Computed values

r2SCAN meta-GGA run on triclinic Zn3MoO5 (P1, no. 1) finished: volume per atom = 12.1 Å3/atom
r2SCAN+rVV10 run on orthorhombic digallium trisulfide (Cmc21, no. 36), no spin finished: theoretical density = 3.63 g/cm^3, E_coh per atom = 3.86 eV/atom; vs lab value: Ga2S3 (Cc): density 3.65 g/cm³ (298 K), cohesive energy 3.92 eV per atom (heats of formation)
r2SCAN meta-GGA run on tetragonal WFe4Be2Si (I4/mcm, no. 140) finished: theoretical density = 8.26 g/cm^3, E_coh per atom = 4.89 eV/atom, density of states at the Fermi level = 0.373 per eV per atom
r2SCAN+U run on clinopyroxene SrMnGe2O6 finished: ΔHf = -2.32 eV/atom
r2SCAN+U run on SrMnWO6 (P-1) finished: theoretical density = 5.61 g/cm^3, energy relative to competing phases = 65 meV per atom
r2SCAN+U run on Pb3Fe4O9 (R-3) finished: total magnetic moment per atom = 0.16 μB per atom
r2SCAN meta-GGA run on tetragonal Cs2AuSn (I-4c2, no. 120) finished: volume per atom = 42.9 Å3/atom
G₀W₀@r2SCAN (with r2SCAN's spin-orbit coupling added) run on cubic Cs2LiYF6 (Fm-3m, no. 225) finished: calculated lowest direct G₀W₀ quasiparticle gap including SOC = 11.58 eV, calculated difference between the direct and fundamental band gaps (G0W0+SOC) = 0.00 eV
GGA-PBEsol run on tetragonal Ca4MgPdSi2 (I4/mcm, no. 140), (211) surface finished: work function φ = 2.59 eV
r2SCAN+U run on monoclinic BaNiInO4 (Cc, no. 9) finished: ΔHf = -1.90 eV/atom
r2SCAN meta-GGA run on monoclinic Al2N (Pc, no. 7) finished: volume per atom = 12.6 Å3/atom
rev-vdW-DF2 run on Sr2HI2 (P-4m2) (remark: the magnetic order is undecided) finished: maximum local magnetic moment = 0.06 μ_B, saturation magnetization = 0.08 T